Calculations on Ca2MgPd2 (space group Immm) (single-crystalline, (110) top surface, in-plane current with I ⟂ [1-11], specularity parameter p = 0 at all surfaces) with r2SCAN + a Boltzmann size-effect model (remark: not checked against measurements; its bulk resistivity comes from a calculation that missed its lab check) yield a thin-film resistivity at 295 K (5 nm thick) of 21.6 μΩ cm, a thin-film resistivity at 295 K (10 nm thick) of 14.9 μΩ cm and a thin-film resistivity at 295 K (20 nm thick) of 11.3 μΩ cm.

Calculations on epsilon-Cu3Sn (space group Pmmn) ((100)-oriented top face, current direction [001], single-crystalline, specularity p = 0, a axis shorter than b) with r2SCAN + a Boltzmann size-effect model (remark: not checked against measurements; its bulk resistivity comes from a calculation that missed its lab check) yield a thin-film resistivity at 295 K (5 nm thick) of 13.1 μΩ cm, a thin-film resistivity at 295 K (10 nm thick) of 10.4 μΩ cm and a thin-film resistivity at 295 K (20 nm thick) of 8.84 μΩ cm.

Calculations on B19 MoIr (single-crystalline, (101) top surface, in-plane current with I ⟂ [010], specularity parameter p = 0 at all surfaces) with r2SCAN + a Boltzmann size-effect model (remark: not checked against measurements; its bulk resistivity comes from a calculation that missed its lab check; the phonons aren't converged) yield a thin-film resistivity at 295 K (5 nm thick) of 19.6 μΩ cm, a thin-film resistivity at 295 K (10 nm thick) of 15.4 μΩ cm and a thin-film resistivity at 295 K (20 nm thick) of 13.2 μΩ cm.

With r2SCAN with spin–orbit coupling + a Boltzmann size-effect model, we obtain for Ag2ScAl (space group Fm-3m) (orientation-averaged, single crystal, diffuse surface scattering (p = 0)) (remark: not checked against measurements; its bulk resistivity comes from a calculation that missed its lab check) a thin-film resistivity at 295 K (5 nm thick) of 32.3 μΩ cm, a thin-film resistivity at 295 K (10 nm thick) of 25.0 μΩ cm, a thin-film resistivity at 295 K (20 nm thick) of 21.1 μΩ cm and a thin-film resistivity at 295 K (50 nm thick) of 19.0 μΩ cm.

With RPBE + a Boltzmann size-effect model, we obtain for fcc gold (orientation-averaged, single crystal, diffuse surface scattering (p = 0)) a thin-film resistivity at 295 K (5 nm thick) of 10.9 μΩ cm, a thin-film resistivity at 295 K (10 nm thick) of 7.34 μΩ cm, a thin-film resistivity at 295 K (20 nm thick) of 5.37 μΩ cm and a thin-film resistivity at 295 K (50 nm thick) of 4.09 μΩ cm.

Calculations on CrB-type CaSi (space group Cmcm) ((111) top surface, current in that plane and perpendicular to [1-10], single crystal with fully diffuse surfaces) with r2SCAN + a Boltzmann size-effect model (remark: not checked against measurements; its bulk resistivity comes from a calculation that missed its lab check) yield a thin-film resistivity at 295 K (5 nm thick) of 66.7 μΩ cm, a thin-film resistivity at 295 K (10 nm thick) of 50.9 μΩ cm and a thin-film resistivity at 295 K (20 nm thick) of 42.3 μΩ cm.

Calculations on Al2CuMg (space group Cmcm) ((010) top surface, current in that plane and perpendicular to [100], single crystal with fully diffuse surfaces) with r2SCAN + a Boltzmann size-effect model (remark: not checked against measurements; its bulk resistivity comes from a calculation that missed its lab check) yield a thin-film resistivity at 295 K (5 nm thick) of 11.3 μΩ cm, a thin-film resistivity at 295 K (10 nm thick) of 8.53 μΩ cm and a thin-film resistivity at 295 K (20 nm thick) of 6.91 μΩ cm.

Calculations on C15 ZrMo2 (J ∥ [10-1] on (111), single crystal, Fuchs-Sondheimer-type diffuse surfaces with p = 0) with r2SCAN + a Boltzmann size-effect model (remark: not checked against measurements; its bulk resistivity comes from a calculation that missed its lab check) yield a thin-film resistivity at 295 K (5 nm thick) of 22.4 μΩ cm, a thin-film resistivity at 295 K (10 nm thick) of 17.9 μΩ cm and a thin-film resistivity at 295 K (20 nm thick) of 15.4 μΩ cm.